DFT results

With r²SCAN with HSE06 band edges, we obtain for a bismuth-on-aluminum antisite in Bi3Al5O12 (Ia-3d, cubic) (site 16a at 0 0 0, in the growth that favours it most) (remark: further charges may be stable) a formation energy at the VBM for charge state +2 of -1.10 eV and a formation energy at the VBM for charge state +1 of 0.50 eV.

Calculations on an interstitial titanium atom in zincblende zinc monoselenide (F-43m, cubic) (in the growth that favours it most) with r²SCAN with HSE06 band edges (remark: further charges may be stable) yield a formation energy at the VBM for charge state +4 of -0.75 eV and a formation energy at the VBM for charge state +3 of -0.58 eV.

With r²SCAN with HSE06 band edges, we obtain for a promethium-on-calcium substitution in calcium indium oxide (Fd-3m, cubic) (in the growth that favours it most) (remark: further charges may be stable) a formation energy at the VBM for charge state 0 of 0.89 eV.

With r²SCAN with HSE06 band edges, we obtain for a scandium-on-hafnium substitution in monoclinic hafnium(IV) oxide (in the growth that favours it most) a formation energy at the VBM for charge state +1 of 0.94 eV, a formation energy at the VBM for charge state 0 of 1.64 eV and a formation energy at the VBM for charge state -1 of 2.46 eV.

Calculations on a manganese-on-indium substitution in Ba2BiInSe5 (Cmc2_1, orthorhombic) (in the growth that favours it most) with r²SCAN+rVV10 with HSE06 band edges yield a formation energy at the VBM for charge state +2 of 0.45 eV, a formation energy at the VBM for charge state +1 of 0.32 eV, a formation energy at the VBM for charge state 0 of 0.48 eV and a formation energy at the VBM for charge state -1 of 0.94 eV.

With r²SCAN with HSE06 band edges, we obtain for a vanadium-on-tungsten substitution in barium calcium tungsten oxide (I4/m, tetragonal) (in the growth that favours it most) (remark: further charges may be stable) a formation energy at the VBM for charge state 0 of 1.82 eV.

Calculations on a praseodymium-on-barium substitution in Ba2(BO3)Br (P-3m1, trigonal) (site 2d at 1/3 2/3 0.07, in the growth that favours it most) with r²SCAN with HSE06 band edges (remark: further charges may be stable) yield a formation energy at the VBM for charge state +1 of -2.73 eV and a formation energy at the VBM for charge state 0 of 1.43 eV.

With r²SCAN with HSE06 band edges, we obtain for a lead self-interstitial in octalithium plumbate (R-3, rhombohedral) (in the growth that favours it most) a formation energy at the VBM for charge state +4 of -4.47 eV, a formation energy at the VBM for charge state +3 of -2.73 eV, a formation energy at the VBM for charge state +2 of -1.00 eV and a formation energy at the VBM for charge state 0 of 5.21 eV.

With r²SCAN+rVV10 with HSE06 band edges, we obtain for a bromine-on-nitrogen antisite in alpha-titanium nitride bromide (in equilibrium with the phases into which the crystal would decompose) (remark: further charges may be stable) a formation energy at the VBM for charge state +2 of -0.85 eV and a formation energy at the VBM for charge state +1 of 0.71 eV.

Calculations on S on N's site in BaZrN2 (P4/nmm) (site 2c at 0.25 0.25 0.68, in the growth that favours it most) with r²SCAN with HSE06 band edges (remark: further charges may be stable) yield a formation energy at the VBM for charge state +1 of -0.30 eV and a formation energy at the VBM for charge state 0 of 1.77 eV.

Calculations on a niobium-on-tungsten substitution in yttrium oxytungstate (P2_12_12_1, orthorhombic) (in the growth that favours it most) with r²SCAN with HSE06 band edges yield a formation energy at the VBM for charge state 0 of 1.90 eV and a formation energy at the VBM for charge state -1 of 3.14 eV.

With r²SCAN with HSE06 band edges, we obtain for interstitial O in RbYO2 (R-3m) (in the growth that favours it most) (remark: further charges may be stable) a formation energy at the VBM for charge state +2 of 1.37 eV and a formation energy at the VBM for charge state +1 of 1.07 eV.

Calculations on N on Se's site in 1T-SnSe2 (P-3m1) (in the growth that favours it most) with r²SCAN+rVV10 with HSE06 band edges yield a formation energy at the VBM for charge state 0 of 3.38 eV and a formation energy at the VBM for charge state -1 of 4.15 eV.

Calculations on an oxygen self-interstitial in RbSmO2 (R-3m, rhombohedral) (in the growth that favours it most) with r²SCAN with HSE06 band edges yield a formation energy at the VBM for charge state +2 of 1.14 eV and a formation energy at the VBM for charge state +1 of 0.86 eV.

With r²SCAN with HSE06 band edges, we obtain for an yttrium-on-tin antisite in YSnF7 (P2_1/c, monoclinic) (in the growth that favours it most) (remark: further charges may be stable) a formation energy at the VBM for charge state 0 of 1.56 eV.

With r²SCAN with HSE06 band edges, we obtain for a potassium-on-barium substitution in BaSr2O3 (P-3m1, trigonal) (in the growth that favours it most) (remark: further charges may be stable) a formation energy at the VBM for charge state -1 of 1.32 eV.

Calculations on Te on O's site in Rb5LiO2Te (P4/mmm) (in the growth that favours it most) with r²SCAN+rVV10 with HSE06 band edges yield a formation energy at the VBM for charge state +1 of 1.66 eV and a formation energy at the VBM for charge state 0 of 2.17 eV.

With r²SCAN with HSE06 band edges, we obtain for a sulfur-on-oxygen substitution in aragonite-type strontium carbonate (site 4c at 0.1 0.25 0.59, in the growth that favours it most) (remark: further charges may be stable) a formation energy at the VBM for charge state +1 of -0.29 eV.

With r²SCAN with HSE06 band edges, we obtain for a gadolinium-on-zinc substitution in chalcopyrite zinc tin diphosphide (I-42d, tetragonal) (in the growth that favours it most) a formation energy at the VBM for charge state +1 of 1.37 eV.

With r²SCAN with HSE06 band edges, we obtain for a tungsten-on-tantalum substitution in silver tantalate (R-3c, rhombohedral) (in equilibrium with the phases into which the crystal would decompose) (remark: further charges may be stable) a formation energy at the VBM for charge state +1 of -1.24 eV, a formation energy at the VBM for charge state 0 of 1.76 eV, a formation energy at the VBM for charge state -1 of 5.10 eV and a formation energy at the VBM for charge state -2 of 8.30 eV.

With r²SCAN with HSE06 band edges, we obtain for a barium-on-potassium substitution in K3Cd2SbO6 (C2/m, monoclinic) (site 4g at 0 0.32 0, in the growth that favours it most) a formation energy at the VBM for charge state 0 of 1.55 eV.

With r²SCAN with HSE06 band edges, we obtain for a bismuth self-interstitial in tetragonal scheelite bismuth vanadium tetraoxide (in the growth that favours it most) a formation energy at the VBM for charge state +2 of -0.35 eV.

Calculations on a nickel self-interstitial in Ni2Sc2O7 (Fd-3m, cubic) (in equilibrium with the phases into which the crystal would decompose) with r²SCAN with HSE06 band edges (remark: further charges may be stable) yield a formation energy at the VBM for charge state +3 of -0.40 eV and a formation energy at the VBM for charge state +2 of 0.35 eV.

With r²SCAN with HSE06 band edges, we obtain for a hafnium-on-zirconium antisite in Ca3HfZr2N6 (C2/m, monoclinic) (in the growth that favours it most) a formation energy at the VBM for charge state 0 of 0.00 eV.

Calculations on a magnesium-on-copper substitution in AgCu2TaSe4 (P-42m, tetragonal) (in the growth that favours it most) with r²SCAN+rVV10 with HSE06 band edges yield a formation energy at the VBM for charge state -1 of 4.41 eV.

Calculations on a nitrogen-on-zinc antisite in Sr2ZnN2 (I4/mmm, tetragonal) (in the growth that favours it most) with r²SCAN with HSE06 band edges (remark: further charges may be stable) yield a formation energy at the VBM for charge state +3 of -0.18 eV.

With r²SCAN+rVV10 with HSE06 band edges, we obtain for a cadmium self-interstitial in CdZnSe2 (R3m, rhombohedral) (in the growth that favours it most) (remark: further charges may be stable) a formation energy at the VBM for charge state +2 of -1.00 eV, a formation energy at the VBM for charge state +1 of 0.66 eV and a formation energy at the VBM for charge state 0 of 2.37 eV.

With r²SCAN with HSE06 band edges, we obtain for an oxygen self-interstitial in BaNbSbO6 (P-31c, trigonal) (in the growth that favours it most) a formation energy at the VBM for charge state +3 of -1.16 eV and a formation energy at the VBM for charge state +1 of 0.87 eV.

Calculations on a scandium-on-vanadium antisite in scandium orthovanadate (Cmcm, orthorhombic) (in the growth that favours it most) with r²SCAN with HSE06 band edges yield a formation energy at the VBM for charge state +4 of -1.37 eV, a formation energy at the VBM for charge state +3 of -1.18 eV, a formation energy at the VBM for charge state +1 of 1.56 eV, a formation energy at the VBM for charge state -1 of 6.93 eV and a formation energy at the VBM for charge state -2 of 8.77 eV.

Calculations on a vacancy on the oxygen sublattice in CsCdP3O9 (Pnma, orthorhombic) (site 4c at 0.36 0.25 0.57, in the growth that favours it most) with r²SCAN with HSE06 band edges (remark: further charges may be stable) yield a formation energy at the VBM for charge state +2 of -3.11 eV.

With r²SCAN with HSE06 band edges, we obtain for a vacancy on the oxygen sublattice in potassium triniobate (Cmcm, orthorhombic) (site 8f at 0 0.3 0.59, in the growth that favours it most) (remark: further charges may be stable) a formation energy at the VBM for charge state +1 of -1.11 eV.

With r²SCAN with HSE06 band edges, we obtain for Mo on V's site in AlV3O9 (C2/c) (site 8f at 0.12 0.1 0.18, in the growth that favours it most) a formation energy at the VBM for charge state +1 of -2.07 eV and a formation energy at the VBM for charge state 0 of 1.00 eV.